{"compound": "L10 NiPt", "method": "r²SCAN", "lattice constant a [Å]": 2.706, "lattice constant c [Å]": 3.582, "density [g/cm³]": 16.06, "mean distance to the nearest neighbour [Å]": 2.621, "shortest distance from Ni to its first shell of neighbours [Å]": 2.621, "longest distance from Ni to its first shell of neighbours [Å]": 2.706}
{"compound": "AsAu2PSr2", "space_group": "P-6m2", "system": "-1.2% uniaxial strain along [11-20]", "method": "r²SCAN", "energy relative to the unstrained cell [meV/atom]": 1.439, "uniaxial stress, positive in tension [GPa]": -1.560}
{"compound": "AsOF", "space_group": "P21", "system": "-1% biaxial strain in the (010) plane", "method": "PBEsol+D3(BJ)", "mean electron mass [m_e]": 1.09}
{"compound": "HfNTi", "space_group": "P4/nmm", "method": "GGA-PBEsol", "lowest optical phonon at the zone centre (negative if imaginary) [cm⁻¹]": 128.6}
{"compound": "BiTaO4 (bismuth orthotantalate)", "space_group": "Pnna", "method": "HSEsol", "onset of strong absorption (10 per μm) [eV]": 4.966, "reflectance at 589 nm [%]": 16.91, "refractive index at 589 nm": 2.397, "extinction coefficient at 589 nm": 0.000, "refractive index at 193 nm": 2.749, "extinction coefficient at 193 nm": 2.047}
{"compound": "Ga4N3P", "space_group": "R3m", "system": "at 8 GPa", "method": "GGA-PBEsol", "density of states within about 0.2 eV of the Fermi level [states/eV per atom]": 0.084}
{"compound": "Cu2NiSn", "space_group": "P4/mmm", "system": "-4.5% uniaxial strain along [110]", "method": "GGA-PBEsol", "lowest optical phonon at the zone centre (negative if imaginary) [cm⁻¹]": 117.5}
{"compound": "InSc2CSn", "space_group": "P4/mmm", "method": "r²SCAN", "energy of formation [eV/atom]": -0.42}
{"compound": "AgF6S16Sb", "space_group": "C2/c", "system": "at 1 GPa", "method": "PET-OMAD-S+D3(BJ) (machine-learned potential)", "lowest optical phonon at the zone centre (negative if imaginary) [cm⁻¹]": -26.50}
{"compound": "CdPt6Sc", "space_group": "P4/mmm", "system": "on the lattice of ScPt6Zn", "method": "HSE", "bulk modulus [GPa]": 263}
{"compound": "Mg4SiGe3N8", "space_group": "P-4", "method": "HSE", "calculated smallest direct gap [eV]": 4.491}
{"compound": "TaWFe2Co8", "space_group": "P-4m2", "method": "r²SCAN", "remark": "doubtful", "energy of formation [eV/atom]": 0.02}
{"compound": "AgAuHg4Zr2", "space_group": "Amm2", "method": "AM05", "remark": "doubtful: it includes the strain energy of another functional's geometry", "energy of formation [eV/atom]": -0.36}
{"compound": "C7H5P", "space_group": "Pc", "system": "at 1.5 GPa", "method": "HSE06+D3", "longest distance from C to its first shell of neighbours [Å]": 1.424, "change in volume [%]": -12.67}
{"compound": "Pb2NbTaO6", "space_group": "P4/mmm", "system": "at 12 GPa", "method": "PBEsol+DMFT", "calculated band gap [eV]": 0.00}
{"compound": "CCoLa2Ni", "space_group": "P4/mmm", "method": "GGA-PBEsol", "density of states within about 0.2 eV of the Fermi level [states/eV per atom]": 0.578, "shear modulus (Hill average) [GPa]": 35.95, "Young's modulus (Hill average) [GPa]": 96.41, "elastic constant C11 [GPa]": 179.5, "elastic constant C12 [GPa]": 60.25, "elastic constant C13 [GPa]": 31.21}
{"compound": "CO2 (carbon dioxide)", "space_group": "P42/mnm", "method": "rev-vdW-DF2", "median energy of the optical transitions [eV]": 8.914}
{"compound": "Hg3MgS2Se2", "space_group": "Fmm2", "method": "PET-OMat-S (machine-learned potential)", "volume [Å³/atom]": 27.8}
{"compound": "Ba2BiKO5", "space_group": "Immm", "method": "SG4", "volume [Å³/atom]": 18.6}
{"compound": "Au2InBi", "space_group": "P4/mmm", "system": "-2.25% uniaxial strain along [100], other dimensions held", "method": "HSE", "calculated band gap [eV]": 0.00}
{"compound": "WO3 (tungstic oxide)", "space_group": "R-3c", "method": "r²SCAN", "shear modulus (Hill average) [GPa]": 70.78, "Young's modulus (Hill average) [GPa]": 146.2, "elastic constant C11 [GPa]": 154.2, "elastic constant C12 [GPa]": -67.48, "elastic constant C13 [GPa]": 34.95, "elastic constant C33 [GPa]": 238.0}
{"compound": "Al2AsGa2P3", "space_group": "P3m1", "method": "PBEsol+D3(BJ)", "remark": "doubtful: it includes the strain energy of another functional's geometry", "energy of formation [eV/atom]": -0.38}
{"compound": "Ca2Pd2Zn", "space_group": "Immm", "method": "r²SCAN", "volume [Å³/atom]": 21.2}
{"compound": "HgS2Ti", "space_group": "R-3m", "system": "on the lattice of ZrHgS2", "method": "HSE", "calculated smallest direct gap [eV]": 0.577}